Simulation summary

harmonic transition-state theory on r²SCAN+rVV10//rev-vdW-DF2 run on reaction Hf(HN(CH3)2)(N(CH3)2)(NH2)(Cp)* → Hf(N(CH3)2)(NH2)(Cp)* + HN(CH3)2* on Hf/N-terminated HfN(100) (remark: the same calculation in rev-vdW-DF2 missed its lab check on barriers; the barrier may be far too high, as the path may not begin at the reactant's lowest pose; no saddle, as the path falls straight to the products) finished: base-10 logarithm of the forward reaction rate constant in s⁻¹ at 200 °C = 5.0, base-10 logarithm of the forward reaction rate constant in s⁻¹ at 300 °C = 6.5, base-10 logarithm of the forward reaction rate constant in s⁻¹ at 400 °C = 7.5, base-10 logarithm of the per-site reverse rate constant in s⁻¹ at 300 °C and unit coverages = 2.0
HISS run on Si on Ga's site with added H near the interface of Si3N4 on the polar faces of GaN, 5.9 Å into the GaN from interface 1, the Ga face, (0001), of GaN against Si3N4 (remark: one site in one model; the passivant doesn't stay bonded at the defect; not checked against measurements) finished: passivation energy referenced to molecular H₂ (negative = exothermic, E_F at mid-gap of GaN) = 1.10 eV
HSE06 at r²SCAN's lattice run on alpha-Al2O3 (space group R-3c), Hf on Al's site next to interstitial O, charge -1, C1 symmetry, local vibrational mode: the 2nd highest of 3, mostly of atoms other than the defect's O (remark: its lab check passed, but had no case like this) finished: harmonic frequency calculated in the 80-atom host supercell with one k-point = 950 cm⁻¹
HSE06 run on sphalerite zinc selenide, C-for-Zn substitution (C_{Zn}) (remark: a charge may not be stable; the host's gap may be too narrow) finished: (2-/-) double acceptor level above the valence band = 2.23 eV, (2-/-) double acceptor level below the conduction band = 0.19 eV
RPBE on rescaled r²SCAN geometries run on ditantalum nitride (space group P-3m1), free-standing (01-11) nanofilm (thickness 0.7 nm), atomic layers: 9, termination: Ta on N (both faces), unrelaxed first interlayer spacing: 0.18 Å, temperature: 300 K, current direction: [11-2-3] (remark: not checked against measurements) finished: G_ball/W (ΔE_F = -0.2 eV) = 4.41 G₀/nm, G_ball/W (ΔE_F = -0.1 eV) = 4.38 G₀/nm, G_ball/W (ΔE_F = +0.1 eV) = 4.21 G₀/nm, G_ball/W (ΔE_F = +0.2 eV) = 4.58 G₀/nm
HSE06 ΔSCF on r²SCAN+rVV10 geometries run on Ge(100)-(2×1), with one H on each dimer atom, Hf atom (bonded to 4 Cl and H) of intact adsorbed HfCl4, coverage 0.78 per nm² (remark: its lab check passed, but had no case like this; its calibration, in a metal, may not carry over; less sure, as electrons probably drifted into a level that the hole pulls down; less sure for a transition metal in a compound) finished: Hf 4f7/2 binding energy (referenced to the vacuum level of the adsorbate-free surface, calibrated to one measured line) = 22.30 eV
transition-state theory on r²SCAN+rVV10 run on vitreous TiSi₂O₆, one H2O molecule, at one cell's bottleneck, in a ring of 4 Ti, 6 Si and 10 O atoms, centred 2.05 Å from the nearest atom of the undisturbed glass, closest contact H to O 1.82 Å (remark: not checked against measurements; a learned potential made the glass; may hold only below about 10^-4 Pa; a lower path may be missing; uncertain by an order of magnitude or more; a real film may be far more permeable) finished: log10 of that cell's dilute-gas permeability in mol/(m s Pa) at 25 °C = -18.1
ωB97X-D3(BJ) run on reactant complex of the gas-phase reaction Hf(CH3O)(MeCp)2(CH3) + cyclo[OSiH2OSiH2OSiH2] → Hf(OSiH2OSiH2OSiH2OCH3)(MeCp)2(CH3), singlet; second reactant: a molecular model of a siloxane ring of three Si; surface modeled: silica finished: Si-O bond distance (bond that forms during the reaction) = 1.87 Å, MBO of the Si–O bond that forms in the reaction = 0.56
harmonic transition-state theory on r²SCAN+rVV10//rev-vdW-DF2 run on the reaction NH* → H* + N* on Rh(211) precovered with 9.4 NH per nm², 1.07 nm² cell (remark: the same calculation in rev-vdW-DF2 missed its lab check on clean surfaces' barriers; the layer rearranges into a higher form than its reference, and a lower one may exist; the slab's lower magnetic state isn't used) finished: base-10 logarithm of the per-site reverse rate constant in s⁻¹ at 300 °C and unit coverages = 8.2
RPBE run on diffusion of the pair of substitutional Mg and a vacancy on Si sites along the (211) twin boundary in C11b WSi2 (remark: not checked against measurements) finished: diffusion barrier along [1-20] = 1.92 eV, diffusion barrier along [21-5] = 1.92 eV, migration barrier along the easiest direction, referenced to bulk = 1.15 eV
r²SCAN+rVV10 on rev-vdW-DF2 geometries run on pristine Pt(111), ordered monolayer of the phosphonic acid C18H39O3P (R-PO(OH)2 → RPO3H* + ½ H2, R = octadecyl), areal density 4.28 nm⁻², 2-molecule supercell (remark: this kind of calculation missed its lab check; such changes were mostly too negative) finished: work function change upon coating = -1.87 eV
ωB97M-V//r²SCAN+rVV10 run on HCOOH on a Si(100)-(2×1) slab whose dimer atoms each carry one F, molecular adsorbate, areal density 0.85 nm⁻² (remark: not checked against measurements; at best metastable, as a reacted form is lower in r2SCAN+rVV10) finished: binding energy to the surface (negative if bound) = -0.79 eV
PBEsol ΔSCF on HSE06 geometries run on m-phase HfO₂(001) on an amorphous SiO₂ layer, O atom (bonded to 4 Hf at 2.11 to 2.36 Å; 2.3 Å from the defect's centre; 5.2 Å into the monoclinic HfO2 from the interface) at an O vacancy (charge +1; spin moment 1 μB; 5.9 Å into the monoclinic HfO2 from the interface) in a stack (remark: atoms' shifts narrowly missed their lab check; one small model of the interface; the mean of any spin-split line) finished: O 1s core-level shift (CLS) referenced to the same atom in the defect-free cell = 0.43 eV
harmonic transition-state theory on rev-vdW-DF2 run on Ir(CH₂CHCH₂)₃* dissociation to Ir(CH₂CHCH₂)₂(CH₂CCH₂)* + H* on CO/Ir(211) with 7.7 CO species/nm², simulation cell of 1.82 nm² in the surface plane (remark: this method missed its lab check on clean surfaces' barriers; may be too fast, as any rise to the separated fragments isn't counted) finished: base-10 logarithm of the forward reaction rate constant in s⁻¹ at 200 °C = 4.8, base-10 logarithm of the forward reaction rate constant in s⁻¹ at 300 °C = 6.3, base-10 logarithm of the forward reaction rate constant in s⁻¹ at 400 °C = 7.3
harmonic transition-state theory on r²SCAN+rVV10//rev-vdW-DF2 run on reaction TiI4* + Al* → TiI3* + AlI* on Al-terminated γ-TiAl(110) precovered with 17.5 Al per nm², simulation cell of 1.37 nm² in the surface plane (remark: the same calculation in rev-vdW-DF2 missed its lab check on clean surfaces' barriers; the energy of spin polarization is rev-vdW-DF2's; an adsorbed state may be short-lived; it may split as it lands; the slab's lower magnetic state isn't used; may be too fast, as any rise to the separated fragments isn't counted) finished: common logarithm of the rate constant of the forward reaction in s⁻¹ per site, at 200 °C and unit coverages = 10.2, common logarithm of the rate constant of the forward reaction in s⁻¹ per site, at 300 °C and unit coverages = 10.6, common logarithm of the rate constant of the forward reaction in s⁻¹ per site, at 400 °C and unit coverages = 10.9
HSE06 on r²SCAN geometries run on gallium nitride (space group P6₃mc), Cr substituting for Ga at an a-type threading edge dislocation (TED), Burgers vector 1/3⟨11-20⟩, line along [0001], glide plane (1-100), core structure: 8 ring, one defect per 10.4 Å of line (remark: the same calculation in r2SCAN missed its lab check in Si; the clean core has a lower form, which was corrected for) finished: binding energy to the dislocation (positive = attractive) at a Fermi level 0.65 eV above the VBM = 0.87 eV, binding energy to the dislocation (positive = attractive) at a Fermi level 2.84 eV above the VBM = 1.78 eV
transition-state theory on RPBE with r²SCAN+rVV10's prefactor run on single Re adatom on the Ag(111) surface (remark: the same calculation in r2SCAN+rVV10 missed its lab check on barriers; only a scale, as the barrier is under 3 kT) finished: jump rate per path along the easiest diffusion direction at 25 °C = 1.7e+11 s⁻¹, jump rate per path along the easiest diffusion direction at 100 °C = 2.5e+11 s⁻¹, jump rate per path along the easiest diffusion direction at 250 °C = 3.8e+11 s⁻¹, jump rate per path along the easiest diffusion direction at 400 °C = 4.8e+11 s⁻¹
HSE06 run on ordered Hf₀.₅Zr₀.₅O₂ (space group Pc), vacant O site adjacent to a Ga-for-Hf substitution (Va_{O}–Ga_{Hf}), at an O site coordinated by 2 Hf and 1 Zr (mean distance 2.11 Å), magnetic moment 0 μB in charge state -1 and 1 μB in charge state -2 (remark: such values missed their lab check) finished: E_rel (q = -1, from the q = -2 geometry) = 0.90 eV, S (q = -1, from the q = -2 geometry) = 32, effective phonon energy at charge -1, -1/-2 configuration coordinate = 21 meV, effective phonon energy at charge -2, -1/-2 configuration coordinate = 18 meV
HSE06 on r²SCAN geometries run on a-InGaO (In:Ga = 1:5), O atom (bonded to 3 Ga; 2.82 Å from the defect) at an O vacancy (charge +2; the missing O was bonded to 3 Ga; nearest metals Ga at 2.0 Å, Ga at 2.0 Å, Ga at 2.3 Å, Ga at 2.8 Å and Ga at 3.0 Å) (remark: such values missed their lab check; a learned potential made the glass) finished: ¹⁷O QCC (C_Q) = 4.81 MHz
HSE06 run on zinc blende gallium arsenide, Se-for-As substitution adjacent to a N-for-As substitution (Se_{As}–N_{As}), charge 0, spin 1/2, about Cs symmetry, nucleus: N with 4 Ga at 2.04 to 2.07 Å, part of the defect, 2.04 Å from the atom with the most spin (remark: this charge is never the stable one; the cell is far too small for this state) finished: isotropic part of the nitrogen-14 hyperfine tensor = 154 MHz, nitrogen-14 anisotropic hyperfine parameter (A∥ − a)/2 = 0.43 MHz, ¹⁴N NQCC = -0.14 MHz, quadrupole asymmetry parameter = 0.72, Voronoi spin population of the atom = 0.065 electrons, s-projected spin magnetization within the atom's PAW sphere = 0.046 electrons
HSE06 + one-dimensional multiphonon theory run on anatase TiO2 (space group I41/amd), Fe on Ti's site, net spin 3 μB at charge +1 and 4 μB at charge 0 (remark: the same atoms are lower as another defect; the host also self-traps holes; such values missed their lab check badly, and real capture can be far faster) finished: hole capture cross section by direct multiphonon emission at 300 K for the defect in charge state 0 = 1.1e-16 cm², hole capture cross section by direct multiphonon emission at 150 K for the defect in charge state 0 = 1.6e-16 cm², hole capture cross section by direct multiphonon emission at 450 K for the defect in charge state 0 = 8.1e-17 cm², direct multiphonon hole capture coefficient at 300 K for the defect in charge state 0 = 1e-09 cm³/s, activation energy of the hole capture cross section near 300 K for charge state 0 = -0.02 eV
r²SCAN-D4/SMD//B3LYP-D4 run on the aqueous cleavage of the Si-H bond of Si(SiH3)2F-H (a cluster model of silicon) by water (helped by H3PO4), 3 further explicit waters, etchant at 1 mol/L, associative path (remark: this method missed its lab check; in ωB97M-V/SMD it lies below a neighboring minimum, so is no barrier from that side) finished: TS2 free energy referenced to the free reactants (H-transfer step, T = 25 °C) = 45.6 kJ mol⁻¹
RPBE on r²SCAN geometries run on trinickel silicide (space group Pm-3m), Co-for-Si substitution (Co_{Si}), chemical-potential range limited by precipitation of the pure elements or by vacancies forming spontaneously, without other compounds as competing phases (remark: not checked against measurements) finished: dissolution energy of Co from bulk Co (Ni-rich) = 0.58 eV, dissolution energy of Co from bulk Co (Si-rich) = 2.28 eV
PBE0-D3(BJ) on r²SCAN+rVV10 geometries run on vitreous ZrSiO₄, reaction Si-O + NH3 → Si-NH2 + H-O of one molecule with one Si-O bond, one typical bond, r(Si–O) = 1.64 Å, CN(attacked Si) = 4 O, CN(leaving O) = 1 Si + 2 Zr, θ at O = 113°, 132° relative to the bond (remark: barely checked against measurements; a learned potential made the glass; other bonds change too; probably about 0.2 eV too low, to judge by coupled cluster on molecules; the search is unsure in glasses with a metal) finished: transition-state energy relative to the gas-phase molecule and pristine glass = 1.90 eV